compound  space group  method  calculated minimum vertical band gap [eV]
ScPb$_2$TaO$_6$  P4/mbm  GLLB-SC  3.416